DFT results

- NiRhAl2 (P4/mmm), (103) face, no spin: r2SCAN specific surface energy 2.06 J/m^2
- MgGeTeO6 (P-31c), (0001) face: the study of adsorption in HSE06 (starting from r²SCAN's structures) hybrid-DFT (HSE06) adsorption energy for *H 0.60 eV
- SnGeS4 (I-4), (100) surface: r²SCAN+rVV10 specific surface energy 0.54 J/m^2
- Mg2HgZn2Se5 (C2), (101) face: r²SCAN+rVV10 specific surface energy 0.53 J/m^2